Crystal	System	Functional	Remark	ΔE$_{elec}$ of reaction [eV]	ΔG$_{rxn}$ (200 °C, each gas at 1 bar) [eV]	ΔG$_{rxn}$ (300 °C, each gas at 1 bar) [eV]	ΔG$_{rxn}$ (400 °C, each gas at 1 bar) [eV]
the reaction Rh(EtCp)(cod)(g) + 30 H2O(g) → Rh(s) + 15 CO2(g) + 81/2 H2(g)	cod: 1,5-cyclooctadiene	RPBE//rev-vdW-DF2	this method missed its lab check, putting depositions too far uphill	12.93	-7.04	-9.70	-12.47
reaction Ir(acac)(CO)2(g) + 6 HCOOH(g) → Ir(s) + 13 CO(g) + 13/2 H2(g) + 3 H2O(g)	acac: acetylacetonate	rev-vdW-DF2	this method missed its lab check, putting depositions too far uphill	14.23	1.65	-0.53	-2.72
reaction Mo(CH2CHCHCH2)3(g) + 3/2 (CH3)3CNH2(g) → Mo(s) + 3/2 CH3C(CH2)CH3(g) + 3 CH3CHCH2(g) + 3/2 CH3CN(g)	-	rev-vdW-DF2	this method missed its lab check, putting depositions too far uphill	0.72	-2.86	-3.55	-4.23
the reaction 2 Rh(CH2CHCH2)(CO)2(g) + 5 Al(CH3)3(g) → Rh2Al5(s) + 21/2 C2H2(g) + 4 CO(g) + 17 H2(g)	-	RPBE//rev-vdW-DF2	this method missed its lab check, putting depositions too far uphill	27.44	9.94	7.05	4.13
the reaction 2 RuCl4(g) + 14 SiH2I2(g) → Ru2Si3(s) + 7 SiI4(g) + 4 SiCl2(g) + 14 H2(g)	-	optB88-vdW//rev-vdW-DF2	this method missed its lab check, putting depositions too far uphill	-7.43	-11.75	-12.53	-13.33
reaction Ru(acac)3(g) + 3/2 Al(CH3)3(g) → Ru(s) + 3/2 Al(acac)(CH3)2(g) + 15/4 C2H4(g) + 3/2 CO2(g)	acac: acetylacetonate	rev-vdW-DF2	this method missed its lab check, putting depositions too far uphill	-1.26	-4.45	-5.06	-5.66
reaction 13/15 Al3Ta(s) + TaF5(g) → 14/15 Ta2Al(s) + 5/3 AlF3(s)	-	RPBE//rev-vdW-DF2	this method missed its lab check, putting depositions too far uphill	-3.37	-2.15	-1.91	-1.67
the reaction 6 Pt(CH3)2(cod)(g) + 5 SiHCl3(g) → Pt6Si5(s) + 6 CH2CHCCH(g) + 12 C2H2(g) + 7 H2(g) + 12 CH3(g) + 15 HCl(g)	cod: 1,5-cyclooctadiene	RPBE//rev-vdW-DF2	this method missed its lab check, putting depositions too far uphill	61.54	24.27	17.70	11.10
the reaction 1/2 IrSi(s) + Ir(EtCp)(cod)(g) → 1/2 Ir3Si(s) + 39/4 C(s) + 21/4 CH4(g)	cod: 1,5-cyclooctadiene	r2SCAN+rVV10//rev-vdW-DF2	this method missed its lab check, putting depositions too far uphill	-6.04	-9.09	-9.65	-10.20
reaction Rh(C2H4)2Cp(g) + 2 Al(CH3)3(g) → RhAl(s) + AlCp(g) + 3/2 CH2CHCCH(g) + 2 C2H4(g) + 6 H2(g)	-	rev-vdW-DF2	this method missed its lab check, putting depositions too far uphill	5.23	-0.12	-1.00	-1.88
reaction 9/2 Mo3Si(s) + Mo(CO)6(g) → 1/2 Mo5Si3(s) + 6 Mo2C(s) + 3 SiO2(s)	-	optB88-vdW//rev-vdW-DF2	this method missed its lab check, putting depositions too far uphill	-16.72	-14.96	-14.59	-14.21
the reaction Co(iPr-amd)2(g) + AlI3(g) → CoAl(s) + 2 CH3CN(g) + 7/2 C2H4(g) + 2 HCN(g) + 3/2 I2(g) + 3 CH4(g)	iPr-amd: N,N'-diisopropylacetamidinate	RPBE//rev-vdW-DF2	this method missed its lab check, putting depositions too far uphill	5.10	-3.25	-4.79	-6.31
reaction TaCl5(g) + 9/2 SiH4(g) → TaSi2(s) + 5/2 SiCl2(g) + 9 H2(g)	-	r2SCAN+rVV10//rev-vdW-DF2	this method missed its lab check, putting depositions too far uphill	2.57	-1.20	-1.91	-2.63
reaction 3/2 Mo(s) + MoOCl4(g) → 2 MoCl2(s) + 1/2 MoO2(s)	-	RPBE//rev-vdW-DF2	this method missed its lab check, putting depositions too far uphill	-1.34	-0.16	0.08	0.31
reaction Ni(CO)$_4$(g) + 2/3 Si$_3$H$_8$(g) → NiSi$_2$(s) + 4 CO(g) + 8/3 H$_2$(g)	-	optB88-vdW//rev-vdW-DF2	this method missed its lab check, putting depositions too far uphill	1.51	-1.61	-2.20	-2.79
reaction Ru(CO)5(g) → Ru(s) + 5/2 C(s) + 5/2 CO2(g)	-	rev-vdW-DF2	this method missed its lab check, putting depositions too far uphill	-2.92	-3.33	-3.42	-3.50